Calculated properties

r2SCAN meta-GGA predicts that AuCu3-type YbIn3 has an unscreened Drude plasma energy of 5.42 eV, an energy of the lowest plasmon mode of 12.15 eV, a quasi-static Q_LSPR (−ε_1/ε_2) at 633 nm of 1.2, an α_s (opaque sample) of 22 %, a daylight transmittance of a 10 nm film of 17 % and an absorptive part ε_2 of the interband dielectric function averaged from 800 to 2500 nm of 77. HSE06 hybrid DFT gives RbLi2TaSe4 (Ama2, No. 40) a calculated bandgap of 2.96 eV. r2SCAN+U predicts that ZnMnIrO6 (P-31c) has an energy above the ground-state hull of 63 meV per atom and a mass density of 7.23 g/cm^3. r2SCAN meta-GGA gives La2Ni9Ge (Cmmm, No. 65) a heat of formation of -0.33 eV/atom. r2SCAN meta-GGA predicts that YMnPdSi2 (I-4m2, No. 119) has a largest magnetic moment from the spin density integrated over an atomic sphere of 3.54 Bohr magnetons. r2SCAN meta-GGA predicts that KWO2F3 (Imma, No. 74) has a mass density of 4.56 g/cm^3. r2SCAN+rVV10 predicts that ZnPaBr6 (C2/m, No. 12) has a calculated bandgap of 0.95 eV. r2SCAN meta-GGA gives Er3Ni6Si2 (Im-3m, No. 229) a Bader volume averaged over Er sites of 15.9 Å3, a Bader volume averaged over Ni sites of 13.3 Å3 and a Bader volume averaged over Si sites of 16.3 Å3. r2SCAN+rVV10 predicts that Rb2CaNpTe4 (P2/m, No. 10) has a Np spin moment magnitude (with SOC) of 3.11 Bohr magnetons. r2SCAN meta-GGA predicts that NiGa2S4 (C2) has a single-crystal elastic constant C46 of -12.0 GPa. r2SCAN meta-GGA predicts that TiNbGaAl (Pmmm, No. 47) has a Bader volume averaged over Ti sites of 11.2 Å3, a Bader volume averaged over Nb sites of 18.5 Å3, a Bader volume averaged over Ga sites of 19.8 Å3 and a Bader volume averaged over Al sites of 14.5 Å3. r2SCAN+rVV10 predicts that LiTlPb2Cl6 (R3, No. 146) has a m* of holes parallel to the (001) plane of 0.87 m₀ and a hole effective mass along the c axis of 1.5 m₀.